An isolated sheet of Bi1 Sb3 Se2 Te4 was studied in r²SCAN+rVV10, where its calculated band gap equals 0.9 eV.

MoRe3 [Pmm2] was studied in GGA-PBEsol, where its transverse speed of sound in a polycrystal equals 2.587 km/s and its elastic Debye temperature equals 352.7 K.

Within GGA-PBE, Ba1 Ni1 O1 Se1 [No. 63] is found to have a density of states within about 0.2 eV of the Fermi level of 0.702 states/eV per atom.

C1 In2 S1 [No. 160] (-1% equibiaxial strain in (0001)) was studied in PET-OMat-S (machine-learned potential), where its energy relative to the unstrained cell equals 2.142 meV/atom and its mean in-plane stress, positive in tension equals -1.637 GPa.

Within GGA-PBE, As1 Fe6 Ga1 [No. 187] (AFM, alternating (0001) planes) is found to have a net magnetic moment of 0.0 μB per atom.

Within PBEsol+D3(BJ), Al2 As3 Ga4 P3 [No. 1] (-3% strain along the [010] axis, no transverse cell relaxation) is found to have a calculated band gap of 1.0 eV.

Within GGA-PBEsol, Cu1 K1 N2 Nb1 [No. 115] is found to have a density of states within about 0.2 eV of the Fermi level of 0.519 states/eV per atom.

ordered Cd0.5Zn0.5Te [No. 156] was studied in GGA-PBE, where its bulk modulus equals 38 GPa.

Within PET-MAD-S 1.6 (machine-learned potential), ordered W0.5Mo0.5N [No. 194] (-1.5% equibiaxial strain in (0001)) is found to have a volume of 10 Å³ per atom.

ordered GaP0.5As0.5 [No. 115] (using the Al2PAs cell parameters) was studied in GGA-PBE, where its shear modulus (Hill average) equals 45.86 GPa, its Young's modulus (Hill average) equals 112.8 GPa, its elastic constant C11 equals 139.4 GPa, its elastic constant C12 equals 22.45 GPa and its elastic constant C13 equals 47.89 GPa.

Sc2ZnAl [P4/mmm] was studied in SevenNet-l3i5 (machine-learned potential) (remark: without LO-TO splitting), where its highest zone-center phonon frequency equals 259 cm⁻¹.

S1 Se1 Sn4 Te2 [No. 123] was studied in r²SCAN+rVV10, where its formation energy equals -0.3 eV per atom.